compound & symmetry & system & functional & strain energy [meV/atom] & half-trace of the in-plane stress tensor (compression negative) [GPa] \\
\hline
orthorhombic FeGe$_2$ & Fmmm & +2% biaxial strain in the (001) plane & CHGNet 0.3.0 (machine-learned potential) & 3.990 & 2.498 \\
orthorhombic Ga$_2$InP$_3$ & Imm2 & +1% biaxial strain in the (001) plane & PET-MAD-S 1.6 (machine-learned potential) & 1.537 & 1.097 \\